Simulation summary

RPBE ΔSCF on r2SCAN+rVV10 geometries predicts that a surface Pd atom (bonded to 9 Pd, and to C of the adsorbate; level with the adsorbate-free surface's top heavy atom; Pd-Pd 2.76 to 2.79 Å, Pd-adsorbate C 2.22 Å) beside intact adsorbed Ru(EtCp)2 on bare Pd(111) slab (surface coverage 0.95 nm⁻²) (remark: its lab check passed, but had no case like this; partly dissociated, with a bond stretched by over 18%) has an E_B(Pd 3d5/2) (E_F = 0, calibrated to one experimental line) of 335.26 eV and a Pd 3d5/2 binding energy shift relative to the substrate peak of 0.18 eV.